PBEsol run on Rb2LiIrBr6 (space group P-3m1) finished: modulus of rigidity (Hill average) = 4.67 GPa, E_Hill = 12.34 GPa, single-crystal elastic constant C11 = 27.08 GPa, single-crystal elastic constant C12 = 8.63 GPa, single-crystal elastic constant C13 = 3.32 GPa
SevenNet-0+D3(BJ) (machine-learned potential) run on PtSSi (space group Pca2₁, No. 29) finished: modulus of rigidity (Hill average) = 34.51 GPa, E_Hill = 96.87 GPa, νH = 0.403, longitudinal sound velocity vl (polycrystalline) = 4.912 km/s, isotropic aggregate VS = 1.976 km/s, Debye temperature from elastic constants = 264.5 K
MACE-MPA-0 (machine-learned potential) run on IrMo₃Nb₄ (space group Pmmm, No. 47) finished: modulus of rigidity (Hill average) = 94.40 GPa, E_Hill = 251.6 GPa, νH = 0.332, longitudinal sound velocity vl (polycrystalline) = 5.965 km/s, isotropic aggregate VS = 2.989 km/s, Debye temperature from elastic constants = 390.3 K
PET-OMat-S (machine-learned potential) run on AsHf₄N₂Sn (space group P-6m2, No. 187) finished: modulus of rigidity (Hill average) = 82.88 GPa, E_Hill = 212.2 GPa, single-crystal elastic constant C11 = 240.6 GPa, single-crystal elastic constant C12 = 102.0 GPa, single-crystal elastic constant C13 = 122.7 GPa, single-crystal elastic constant C33 = 283.9 GPa
PET-MAD-S 1.6 (machine-learned potential) run on Ga3In2P4Sb (space group Imm2) finished: modulus of rigidity (Hill average) = 35.41 GPa, E_Hill = 90.15 GPa, νH = 0.273, Vickers hardness (empirical model) = 5.346 GPa, longitudinal sound velocity vl (polycrystalline) = 4.885 km/s, isotropic aggregate VS = 2.729 km/s
BEEF-vdW run on AlNbO4 (space group F-43m) finished: modulus of rigidity (Hill average) = 20.32 GPa, E_Hill = 56.80 GPa, single-crystal elastic constant C11 = 109.5 GPa, single-crystal elastic constant C12 = 83.64 GPa, single-crystal elastic constant C44 = 27.50 GPa
PET-OMat-S+D3(BJ) (machine-learned potential) run on Ba₂Cl₂MgS₂ (space group I4/mmm, No. 139) finished: modulus of rigidity (Hill average) = 19.13 GPa, E_Hill = 49.62 GPa, single-crystal elastic constant C11 = 79.17 GPa, single-crystal elastic constant C12 = 20.82 GPa, single-crystal elastic constant C13 = 23.44 GPa, single-crystal elastic constant C33 = 73.20 GPa
PET-OMat-S (machine-learned potential) run on HfMoSi (space group Ima2) finished: modulus of rigidity (Hill average) = 82.49 GPa, E_Hill = 213.4 GPa, νH = 0.293, longitudinal sound velocity vl (polycrystalline) = 5.270 km/s, isotropic aggregate VS = 2.849 km/s, Debye temperature from elastic constants = 372.0 K
PET-OMAD-S (machine-learned potential) run on GeO₈Si₂Sn (space group Immm, No. 71) finished: modulus of rigidity (Hill average) = 139.0 GPa, E_Hill = 350.7 GPa, νH = 0.261, longitudinal sound velocity vl (polycrystalline) = 8.771 km/s, isotropic aggregate VS = 4.987 km/s, Debye temperature from elastic constants = 785.0 K
AM05 run on MgAs2P2 (space group P21/c) finished: modulus of rigidity (Hill average) = 30.61 GPa, E_Hill = 76.59 GPa, highest zone-center phonon frequency of the computed cell = 417.1 cm^-1, νH = 0.251, longitudinal sound velocity vl (polycrystalline) = 5.012 km/s, isotropic aggregate VS = 2.890 km/s
PET-MAD-S 1.6 (machine-learned potential) run on BGaInP₃ (space group Cm, No. 8) finished: modulus of rigidity (Hill average) = 58.80 GPa, E_Hill = 145.3 GPa, νH = 0.236, Vickers hardness (empirical model) = 8.879 GPa, longitudinal sound velocity vl (polycrystalline) = 6.280 km/s, isotropic aggregate VS = 3.692 km/s
PET-OMat-S (machine-learned potential) run on Ga₂IrRuSr (space group I-4m2, No. 119) finished: modulus of rigidity (Hill average) = 24.10 GPa, E_Hill = 64.68 GPa, single-crystal elastic constant C11 = 104.4 GPa, single-crystal elastic constant C12 = 30.74 GPa, single-crystal elastic constant C13 = 60.71 GPa, single-crystal elastic constant C33 = 112.1 GPa
MACE-MPA-0 (machine-learned potential) run on Hf4AlPb (space group I422) finished: modulus of rigidity (Hill average) = 39.17 GPa, E_Hill = 105.3 GPa, single-crystal elastic constant C11 = 154.0 GPa, single-crystal elastic constant C12 = 117.8 GPa, single-crystal elastic constant C13 = 73.89 GPa, single-crystal elastic constant C33 = 172.0 GPa
PET-OMat-S (machine-learned potential) run on Co₂Ni₄Pt₃ (space group C2/m, No. 12) finished: modulus of rigidity (Hill average) = 98.53 GPa, E_Hill = 256.0 GPa, highest zone-center phonon frequency of the computed cell = 277.0 cm^-1, mixing energy relative to Ni₂Pt and Co₂Pt in the P-3m1 structure = -6.244 meV per atom, νH = 0.299, longitudinal sound velocity vl (polycrystalline) = 5.031 km/s
CHGNet 0.3.0 (machine-learned potential) run on O₇Si₂VZr (space group C2, No. 5) finished: modulus of rigidity (Hill average) = 41.19 GPa, E_Hill = 111.2 GPa, νH = 0.350, longitudinal sound velocity vl (polycrystalline) = 6.807 km/s, isotropic aggregate VS = 3.269 km/s, Debye temperature from elastic constants = 475.9 K
Stillinger-Weber (force field) run on Cd3Zn2Te5 (space group Imm2) finished: modulus of rigidity (Hill average) = 20.75 GPa, E_Hill = 54.35 GPa, νH = 0.310, longitudinal sound velocity vl (polycrystalline) = 3.600 km/s, isotropic aggregate VS = 1.890 km/s, Debye temperature from elastic constants = 199.0 K
PET-OMAD-S (machine-learned potential) run on Al4P2AsSb (space group Amm2) finished: modulus of rigidity (Hill average) = 34.63 GPa, E_Hill = 89.02 GPa, νH = 0.285, Vickers hardness (empirical model) = 5.230 GPa, longitudinal sound velocity vl (polycrystalline) = 5.903 km/s, isotropic aggregate VS = 3.237 km/s
PBEsol run on CdHg₃SeTe₃ (space group R3m, No. 160) finished: modulus of rigidity (Hill average) = 13.60 GPa, E_Hill = 36.93 GPa, single-crystal elastic constant C11 = 64.73 GPa, single-crystal elastic constant C12 = 33.42 GPa, single-crystal elastic constant C13 = 30.32 GPa, single-crystal elastic constant C33 = 72.05 GPa
PET-MAD-S 1.6 (machine-learned potential) run on In₄S₃ (space group R-3m, No. 166) finished: modulus of rigidity (Hill average) = 19.00 GPa, E_Hill = 49.34 GPa, single-crystal elastic constant C11 = 74.45 GPa, single-crystal elastic constant C12 = 27.58 GPa, single-crystal elastic constant C13 = 31.07 GPa, single-crystal elastic constant C33 = 46.88 GPa
PET-OMat-S (machine-learned potential) run on NSc₂ZnZr (space group P4/mmm, No. 123) finished: modulus of rigidity (Hill average) = 84.98 GPa, E_Hill = 204.7 GPa, single-crystal elastic constant C11 = 229.4 GPa, single-crystal elastic constant C12 = 53.77 GPa, single-crystal elastic constant C13 = 47.07 GPa, single-crystal elastic constant C33 = 286.8 GPa
PET-OMAD-S (machine-learned potential) run on A15 IrNb₃ finished: modulus of rigidity (Hill average) = 85.28 GPa, E_Hill = 224.8 GPa, single-crystal elastic constant C11 = 358.0 GPa, single-crystal elastic constant C12 = 129.7 GPa, single-crystal elastic constant C44 = 70.07 GPa, νH = 0.318
PET-OMAD-S (machine-learned potential) run on IrAl7 (space group Cmmm) finished: modulus of rigidity (Hill average) = 38.27 GPa, E_Hill = 103.2 GPa, νH = 0.348, longitudinal sound velocity vl (polycrystalline) = 5.581 km/s, isotropic aggregate VS = 2.694 km/s, Debye temperature from elastic constants = 365.5 K
PET-MAD-S 1.6 (machine-learned potential) run on As₄Hg₂SiSn (space group I-4, No. 82) finished: modulus of rigidity (Hill average) = 28.04 GPa, E_Hill = 72.82 GPa, single-crystal elastic constant C11 = 85.89 GPa, single-crystal elastic constant C12 = 48.13 GPa, single-crystal elastic constant C13 = 48.48 GPa, single-crystal elastic constant C33 = 80.70 GPa
PET-MAD-S 1.6 (machine-learned potential) run on GeZr₂ (space group P4/nmm, No. 129) finished: modulus of rigidity (Hill average) = 39.42 GPa, E_Hill = 105.2 GPa, single-crystal elastic constant C11 = 124.7 GPa, single-crystal elastic constant C12 = 100.1 GPa, single-crystal elastic constant C13 = 75.05 GPa, single-crystal elastic constant C33 = 213.7 GPa